Calculated properties

r2SCAN+rVV10 predicts that a C atom (in C5H7CuO2; bonded to H and 2 C, and to 2 W of the surface) of the adsorbed product of the step Cu(acac)2 → Cu(acac)* + acac* on bare W(110) surface (coverage 0.88 × 10¹⁴ cm⁻²) (remark: the product may have lower forms) has an internuclear distance of the carbon-hydrogen bond of 1.14 Å, a C-C bond length (min) of 1.48 Å, a maximum bond distance r_max(C–C) of 1.56 Å, a d_min(C_ads–W_surf) of 2.35 Å, a largest C(adsorbate)–W(surface) bond distance of 2.48 Å and a vertical offset Δz from the highest non-H atom of the pre-adsorption surface of 1.9 Å. r2SCAN+rVV10 predicts that a surface C atom (bonded to 3 H, and to C of the adsorbate; 2.0 Å above the adsorbate-free surface's top heavy atom) beside reacted NiCp2 (turned into C11H13Ni (with CH3 from the slab, on Si)) on α-cristobalite SiO2(101) surface with 2.4 OSi(CH3)3 and 2.4 OH groups per nm² (coverage 0.61 × 10¹⁴ cm⁻²) (remark: one of several forms of this termination; other products may be lower) has an internuclear distance of the carbon-hydrogen bond of 1.09 Å and a carbon–carbon bond length to the adsorbed species of 1.53 Å. r2SCAN+rVV10 gives a C atom (bonded to 3 H and C) of intact adsorbed BuPO3H2 on anatase TiO2(001) hydroxylated to 4.7 terminal OH groups/nm² (coverage 0.78 × 10¹⁴ cm⁻²) (remark: the real surface's full reconstruction is left out) an internuclear distance of the carbon-hydrogen bond of 1.09 Å, a C–C bond length of 1.52 Å and a vertical offset Δz from the highest non-H atom of the pre-adsorption surface of 2.8 Å. r2SCAN+rVV10 gives a C atom (bonded to 3 H and C) of intact adsorbed EtCOOH on bare monoclinic HfO2(-111) (coverage 0.76 per nm²) (remark: at best metastable, as a reacted form is lower; a bond of the surface opens) an internuclear distance of the carbon-hydrogen bond of 1.09 Å, a C–C bond length of 1.52 Å and a vertical offset Δz from the highest non-H atom of the pre-adsorption surface of 2.8 Å. r2SCAN+rVV10 gives a C atom (in C2H5Al; bonded to 2 H and Al) of the adsorbed product of the step O-AlMe2* + O → O-AlMe(CH2)* + OH (earlier: AlMe3 monomer binds at O-H and loses Me as CH4) on hydroxylated (0001) surface of α-Al2O3 with a bridging OH density of 15.3 nm⁻² (coverage 0.73 × 10¹⁴ cm⁻²) (remark: the product may have lower forms) an internuclear distance of the carbon-hydrogen bond of 1.09 Å, an internuclear distance of the carbon-aluminum bond of 1.98 Å and a vertical offset Δz from the highest non-H atom of the pre-adsorption surface of 2.5 Å. r2SCAN+rVV10 predicts that a C atom (bonded to 2 H, N and C) of intact adsorbed (3-aminopropyl)triethoxysilane on bare Ru(0001) surface (coverage 0.63 × 10¹⁴ cm⁻²) has an internuclear distance of the carbon-hydrogen bond of 1.10 Å, an internuclear distance of the carbon-nitrogen bond of 1.48 Å, a C–C bond length of 1.52 Å and a vertical offset Δz from the highest non-H atom of the pre-adsorption surface of 3.3 Å. r2SCAN+rVV10 gives a C atom (bonded to 3 H and C) of intact adsorbed EtCOOH on bare (100)-oriented germanium surface with asymmetric dimers in a primitive (2×2) pattern (coverage 0.78 × 10¹⁴ cm⁻²) an internuclear distance of the carbon-hydrogen bond of 1.09 Å, a C–C bond length of 1.52 Å and a vertical offset Δz from the highest non-H atom of the pre-adsorption surface of 2.7 Å. r2SCAN+rVV10 predicts that a surface C atom (bonded to 3 H, and to F of the adsorbate; 2.6 Å above the adsorbate-free surface's top heavy atom) beside reacted F2 (split into CH3F (with CH3 from the slab, with no bond to the surface) and F (on Si)) on (111)-oriented silicon with its outermost atoms capped 1:1 by CH3 (coverage 0.87 × 10¹⁴ cm⁻²) (remark: other products may be lower) has an internuclear distance of the carbon-hydrogen bond of 1.09 Å and a substrate–adsorbate bond distance d(C–F) of 1.39 Å.